Computed values

Task: estimate the r²SCAN result for Hf (Im-3m) (no spin).
Answer: formation enthalpy 0.21 eV/atom